Calculated properties

- HAs3O6 (space group No. 14): r2SCAN Fröhlich coupling α of the electrons 3.49, binding of the electrons' large polaron 236.2 meV, mass of the electrons' large polaron 3.842 mₑ, electronic permittivity behind the polarons 3.17, static permittivity behind the polarons 7.5, mean energy of the longitudinal polar phonons 63 meV
- beta-Ca2SiO4 (space group P21/c), (10-1) surface: band alignment in G0W0 (on r2SCAN's bands) (remark: about 1.2 eV less on a face of like energy) ionisation energy by G0W0 at the most stable face 7.93 eV, electron affinity by G0W0 at the most stable face -0.02 eV
- La28Pd11Pt (space group No. 8): r2SCAN (remark: the magnetic order is undecided) net magnetic moment 0.00 μB/atom
- Ba15HfZr4Ti12O48 (space group No. 1): r2SCAN bulk modulus 129 GPa
- Ga4SnSb2Te (space group No. 121): r2SCAN+rVV10 volume 29.0 Å³/atom
- Ce2InO2 (space group No. 139): HSE06 (remark: the magnetic order is undecided) largest atomic moment 0.92 μB, magnetisation 0.00 T
- VMoB2 (space group Amm2): r2SCAN+rVV10 formation energy -0.75 eV/atom
- A15 Nb3Te: LDA volume 17.5 Å³/atom